First-principles data

| compound | space group | functional | result |
|---|---|---|---|
| BiSrBaO$_{4}$ | I4mm | r2SCAN | electron occupation of the 5p subshell per barium atom 5.9; normalized first moment of the occupied Ba 5p projected density of states about E$_{F}$ -12.76 eV; electron occupation of the 6s subshell per bismuth atom 1.3; normalized first moment of the occupied Bi 6s projected density of states about E$_{F}$ -9.18 eV; electron occupation of the 6p subshell per bismuth atom 1.2; normalized first moment of the occupied Bi 6p projected density of states about E$_{F}$ -5.41 eV |
| Au5Si2Bi2 | P-1 | r2SCAN | electron occupation of the 5d subshell per gold atom 9.6; normalized first moment of the occupied Au 5d projected density of states about E$_{F}$ -5.03 eV; electron occupation of the 3p subshell per silicon atom 2.9; normalized first moment of the occupied Si 3p projected density of states about E$_{F}$ -3.98 eV; electron occupation of the 6s subshell per bismuth atom 2.0; normalized first moment of the occupied Bi 6s projected density of states about E$_{F}$ -11.06 eV |
| Al$_{12}$Pd$_{7}$Y$_{2}$ | P$\bar{6}$ | r2SCAN | electron occupation of the 4d subshell per yttrium atom 2.0; normalized first moment of the occupied Y 4d projected density of states about E$_{F}$ -2.34 eV; electron occupation of the 4d subshell per palladium atom 9.3; normalized first moment of the occupied Pd 4d projected density of states about E$_{F}$ -4.22 eV; electron occupation of the 3p subshell per aluminum atom 2.2; normalized first moment of the occupied Al 3p projected density of states about E$_{F}$ -3.71 eV |
| SnCaSb$_{2}$ | I4/mcm | r2SCAN+rVV10 | electron occupation of the 5s subshell per tin atom 1.5; normalized first moment of the occupied Sn 5s projected density of states about E$_{F}$ -7.63 eV; electron occupation of the 5p subshell per tin atom 2.4; electron occupation of the 5s subshell per antimony atom 1.8; normalized first moment of the occupied Sb 5s projected density of states about E$_{F}$ -8.99 eV; electron occupation of the 5p subshell per antimony atom 3.9 |
| AmMn$_{2}$LaO$_{6}$ | Pmc2$_{1}$ | r2SCAN+U | electron occupation of the 6d subshell per americium atom 1.2; barycentre of the filled part of the Am 6d band referenced to the valence band edge E$_{v}$ -4.37 eV; electron occupation of the 5f subshell per americium atom 6.2; barycentre of the filled part of the Am 5f band referenced to the valence band edge E$_{v}$ -0.58 eV; electron occupation of the 2p subshell per oxygen atom 4.9; barycentre of the filled part of the O 2p band referenced to the valence band edge E$_{v}$ -3.77 eV |
| Li$_{2}$Cs$_{2}$B$_{2}$P$_{4}$O$_{15}$ | P$\bar{1}$ | r2SCAN | electron occupation of the 5p subshell per cesium atom 6.0; barycentre of the filled part of the Cs 5p band referenced to the valence band edge E$_{v}$ -5.88 eV; electron occupation of the 2p subshell per boron atom 1.1; barycentre of the filled part of the B 2p band referenced to the valence band edge E$_{v}$ -6.97 eV; electron occupation of the 3p subshell per phosphorus atom 1.1; barycentre of the filled part of the P 3p band referenced to the valence band edge E$_{v}$ -5.43 eV |
| n = 3 Ruddlesden-Popper Mn$_{3}$Ca$_{4}$O$_{10}$ | - | r2SCAN+U | electron occupation of the 3d subshell per manganese atom 4.8; barycentre of the filled part of the Mn 3d band referenced to the valence band edge E$_{v}$ -3.84 eV; electron occupation of the 2p subshell per oxygen atom 5.1; barycentre of the filled part of the O 2p band referenced to the valence band edge E$_{v}$ -2.14 eV |
| Al$_{4}$Au$_{4}$Sr$_{3}$ | Immm | r2SCAN | electron occupation of the 5d subshell per gold atom 9.7; normalized first moment of the occupied Au 5d projected density of states about E$_{F}$ -5.27 eV; electron occupation of the 3p subshell per aluminum atom 2.6; normalized first moment of the occupied Al 3p projected density of states about E$_{F}$ -2.95 eV |
| Hf5Zr | P-62m | r2SCAN | electron occupation of the 5d subshell per hafnium atom 3.0; normalized first moment of the occupied Hf 5d projected density of states about E$_{F}$ -1.75 eV; electron occupation of the 4d subshell per zirconium atom 3.1; normalized first moment of the occupied Zr 4d projected density of states about E$_{F}$ -1.73 eV |
| AuFe$_{2}$MnN | P4/mmm | r2SCAN | electron occupation of the 3d subshell per manganese atom 5.6; normalized first moment of the occupied Mn 3d projected density of states about E$_{F}$ -2.97 eV; electron occupation of the 3d subshell per iron atom 6.6; normalized first moment of the occupied Fe 3d projected density of states about E$_{F}$ -2.88 eV; electron occupation of the 5d subshell per gold atom 9.7; normalized first moment of the occupied Au 5d projected density of states about E$_{F}$ -5.23 eV |
| AuPdYSi$_{2}$ | I$\bar{4}$m2 | r2SCAN | electron occupation of the 3p subshell per silicon atom 3.1; normalized first moment of the occupied Si 3p projected density of states about E$_{F}$ -3.99 eV |
| CrCs$_{3}$F$_{6}$ | C2/m | r2SCAN+U | electron occupation of the 5p subshell per cesium atom 5.9; barycentre of the filled part of the Cs 5p band referenced to the valence band edge E$_{v}$ -7.02 eV; electron occupation of the 3d subshell per chromium atom 3.9; barycentre of the filled part of the Cr 3d band referenced to the valence band edge E$_{v}$ -1.89 eV; electron occupation of the 2p subshell per fluorine atom 5.7; barycentre of the filled part of the F 2p band referenced to the valence band edge E$_{v}$ -3.27 eV |
| PtFe$_{3}$As$_{4}$ | Pm | r2SCAN | electron occupation of the 3d subshell per iron atom 6.7; normalized first moment of the occupied Fe 3d projected density of states about E$_{F}$ -2.86 eV; electron occupation of the 5d subshell per platinum atom 8.8; normalized first moment of the occupied Pt 5d projected density of states about E$_{F}$ -4.36 eV; electron occupation of the 4s subshell per arsenic atom 1.7; normalized first moment of the occupied As 4s projected density of states about E$_{F}$ -11.86 eV |
| C$_{18}$H$_{38}$N$_{4}$O$_{8}$ | P$\bar{1}$ | r2SCAN+rVV10 | electron occupation of the 2p subshell per carbon atom 2.8; barycentre of the filled part of the C 2p band referenced to the valence band edge E$_{v}$ -4.58 eV; electron occupation of the 1s subshell per hydrogen atom 0.6; barycentre of the filled part of the H 1s band referenced to the valence band edge E$_{v}$ -5.25 eV; electron occupation of the 2p subshell per oxygen atom 4.8; barycentre of the filled part of the O 2p band referenced to the valence band edge E$_{v}$ -2.75 eV |
| C2H4AgN5O5 | Cc | r2SCAN+rVV10 | electron occupation of the 4d subshell per silver atom 9.9; barycentre of the filled part of the Ag 4d band referenced to the valence band edge E$_{v}$ -1.21 eV; electron occupation of the 2p subshell per carbon atom 1.7; barycentre of the filled part of the C 2p band referenced to the valence band edge E$_{v}$ -7.20 eV; electron occupation of the 2p subshell per oxygen atom 4.6; barycentre of the filled part of the O 2p band referenced to the valence band edge E$_{v}$ -3.85 eV |
| Zn$_{6}$PdNi$_{5}$ | Cmmm | r2SCAN | electron occupation of the 3d subshell per nickel atom 9.1; normalized first moment of the occupied Ni 3d projected density of states about E$_{F}$ -1.72 eV; electron occupation of the 4d subshell per palladium atom 9.6; normalized first moment of the occupied Pd 4d projected density of states about E$_{F}$ -3.62 eV; electron occupation of the 3d subshell per zinc atom 10; normalized first moment of the occupied Zn 3d projected density of states about E$_{F}$ -7.44 eV |
| Tl$_{2}$CN$_{2}$ | P$\bar{1}$ | r2SCAN+rVV10 | electron occupation of the 6s subshell per thallium atom 1.7; barycentre of the filled part of the Tl 6s band referenced to the valence band edge E$_{v}$ -4.28 eV; electron occupation of the 6p subshell per thallium atom 0.9; barycentre of the filled part of the Tl 6p band referenced to the valence band edge E$_{v}$ -3.75 eV; electron occupation of the 2p subshell per carbon atom 1.9; barycentre of the filled part of the C 2p band referenced to the valence band edge E$_{v}$ -5.25 eV |
| C$_{32}$H$_{22}$Cl$_{2}$N$_{2}$O$_{4}$Pd | P$\bar{1}$ | r2SCAN+rVV10 | electron occupation of the 2p subshell per nitrogen atom 3.5; barycentre of the filled part of the N 2p band referenced to the valence band edge E$_{v}$ -5.57 eV; electron occupation of the 1s subshell per hydrogen atom 0.7; barycentre of the filled part of the H 1s band referenced to the valence band edge E$_{v}$ -6.03 eV; electron occupation of the 4d subshell per palladium atom 8.7; barycentre of the filled part of the Pd 4d band referenced to the valence band edge E$_{v}$ -1.60 eV |
| V4Cr2Ga3C3 | C2/c | r2SCAN | electron occupation of the 4p subshell per gallium atom 2.3; normalized first moment of the occupied Ga 4p projected density of states about E$_{F}$ -3.50 eV; electron occupation of the 2p subshell per carbon atom 3.3; normalized first moment of the occupied C 2p projected density of states about E$_{F}$ -4.67 eV |
| Y6SnP3S2 | C2/m | r2SCAN | electron occupation of the 4d subshell per yttrium atom 2.0; electron occupation of the 5s subshell per tin atom 1.3; normalized first moment of the occupied Sn 5s projected density of states about E$_{F}$ -7.38 eV; electron occupation of the 5p subshell per tin atom 3.1; normalized first moment of the occupied Sn 5p projected density of states about E$_{F}$ -1.62 eV; electron occupation of the 3p subshell per phosphorus atom 4.0 |
| LaBaB$_{12}$ | Fm$\bar{3}$m | r2SCAN | electron occupation of the 5p subshell per barium atom 5.9; normalized first moment of the occupied Ba 5p projected density of states about E$_{F}$ -12.99 eV; electron occupation of the 5d subshell per lanthanum atom 1.6; normalized first moment of the occupied La 5d projected density of states about E$_{F}$ -4.48 eV; electron occupation of the 4f subshell per lanthanum atom 0.2; normalized first moment of the occupied La 4f projected density of states about E$_{F}$ -2.78 eV |
| C24H16Cu2FeI4N8 | P-1 | r2SCAN+rVV10 | electron occupation of the 3d subshell per copper atom 9.6; barycentre of the filled part of the Cu 3d band referenced to the valence band edge E$_{v}$ -1.68 eV; electron occupation of the 3d subshell per iron atom 6.5; barycentre of the filled part of the Fe 3d band referenced to the valence band edge E$_{v}$ -1.07 eV; electron occupation of the 2p subshell per carbon atom 2.6; barycentre of the filled part of the C 2p band referenced to the valence band edge E$_{v}$ -5.69 eV |
| MgRb$_{3}$H$_{5}$ | I4/mcm | r2SCAN | electron occupation of the 4p subshell per rubidium atom 6.0; barycentre of the filled part of the Rb 4p band referenced to the valence band edge E$_{v}$ -10.82 eV; electron occupation of the 1s subshell per hydrogen atom 1.6; barycentre of the filled part of the H 1s band referenced to the valence band edge E$_{v}$ -1.55 eV |
| PtCaF$_{6}$ | R$\bar{3}$ | r2SCAN | electron occupation of the 5d subshell per platinum atom 7.3; barycentre of the filled part of the Pt 5d band referenced to the valence band edge E$_{v}$ -3.08 eV; electron occupation of the 2p subshell per fluorine atom 5.6; barycentre of the filled part of the F 2p band referenced to the valence band edge E$_{v}$ -3.35 eV |